* amorphous Ga-Zn mixed oxide with a molar Ga-to-Zn ratio of 1:1, O atom (neighbours Zn at 1.93 Å (which has 4 O), Ga at 1.94 Å (4 O), Ga at 1.96 Å (5 O); 3.5 Å from the defect) at interstitial H (charge -1; as H on metal; nearest metals Ga at 1.5 Å, Zn at 2.1 Å, Ga at 2.7 Å, Zn at 2.9 Å and Ga at 3.1 Å): LAK ΔSCF on r2SCAN geometries (remark: not checked against measurements; a learned potential made the glass; usually not the lowest form at this charge; without the cell's charged background, about 0.2 eV higher per unit of positive charge) ΔE<sub>B</sub>(O 1s) with respect to the pristine-film O average -0.70 eV